Simulation summary

UScS3 (Cmcm), As(S) (site 1 of 2), dopant: As, 16.7%
functional: GGA-PBEsol
lattice constant a: 3.685 angstrom
unit-cell edge length b: 12.10 angstrom
c-axis length: 8.946 angstrom
⟨d⟩ from the doped site to its 4 NNs: 2.747 angstrom
relative change in volume per atom: 1.623 %

CdHg3S2Te2 (R3m), (11-20) surface, 10.9 Å film
functional: HSE
theoretical Eg (direct): 1.247 eV

Co2FeSi (Fm-3m), Li(Si), 1 out of 8
functional: vdW-DF2
substitutional energy: -0.3 eV

Sr2SiGeH12 (R-3m)
functional: HSE
heat of formation: -0.1 eV per atom

In3S4 (I4_1/amd), Bi(In) (4-fold site), 1 out of 12
functional: r²SCAN
density of electronic states g(E) within roughly 0.4 eV on either side of the Fermi level: 0.298 states/eV per atom

W3Al8 (C2/m)
functional: r2SCAN+SOC
density of electronic states g(E) within roughly 0.4 eV on either side of the Fermi level: 0.187 states/eV per atom

Y2PdGa7 (P4mm), H(i)^0, 30-atom supercell, referenced to the pure elements
functional: GGA-PBEsol
formation enthalpy: 0.6 eV

ZnWO4 (P2/c), Lu substituting for W, 1 in 4
functional: DD-r2SCANH
remark: doubtful: the k-mesh, or the interpolation on it, may be too coarse
theoretical gap between the highest occupied and lowest unoccupied levels: 0.765 eV